Simulation summary

HSE06 predicts that ordered Mg3Al0.5In0.5 in P4/mmm has a ΔEf of -0.05 eV atom⁻¹.
HSE06 gives ordered Mg0.4Zn0.6S0.2Se0.8 in Cm a ΔEf of -1.10 eV atom⁻¹.
r²SCAN predicts that Li2InGaSe4 in I-4 (remark: without LO-TO splitting) has a highest phonon wavenumber at q = 0 (without LO–TO splitting) of 351 1/cm.
r2SCAN+rVV10 predicts that CoNi2Ga in P4/mmm (-3% [001] uniaxial strain) has a magnetization M of 0.54 μB per atom.
r²SCAN gives Hg2Zn4S5Se in R3m (+2% biaxial strain parallel to (0001), zero out-of-plane strain) a lowest optical-branch frequency at the BZ center (negative for an imaginary mode) of 22.00 1/cm.
HSE06 predicts that Sc2InGaO6 in P-3m1 (-3% uniaxial strain along [0001], other dimensions held) has a lowest optical-branch frequency at the BZ center (negative for an imaginary mode) of 73.15 1/cm.
HISS gives SrCe3Hg4 in Im-3m (remark: doubtful: it includes the strain energy of another functional's geometry) a ΔH_mix relative to CeHg (Pm-3m) and SrHg (Pm-3m) of 40.11 meV/atom.
PBEsol gives HfAuGa in F-43m a bulk elastic modulus of 138 GPa.
PBEsol gives AgCu4 in I4/m a mean atomic volume of 12.4 Å^3/atom.
LMBJ gives Cs2CaSe2 in Ibam an electron effective mass of 0.44 m0.
PBEsol+DMFT gives MgTiFe4 in F-43m a calculated energy band gap of 0.00 eV.
HSE06 predicts that La2Al3Sn in Pmm2 has a density of states within about 0.2 eV of the Fermi energy of 0.332 states/eV per atom.
LAK gives ordered Ba3In0.5Ga0.5O5 in I-42m (remark: doubtful: it includes the strain energy of another functional's geometry) a ΔEf of -2.47 eV atom⁻¹.
AM05 predicts that Ti3VC3N in Amm2 has a density of states within about 0.2 eV of the Fermi energy of 0.359 states/eV per atom.
r²SCAN gives ordered Sn0.25Si0.125Ge0.625 in Cm (+1% (001) biaxial strain) (remark: without LO-TO splitting) a highest phonon wavenumber at q = 0 (without LO–TO splitting) of 370 1/cm.
r²SCAN gives BeHgMnSe3 in Imm2 (remark: not the ground state) a highest spin moment of any atom of 4.436 μ_B.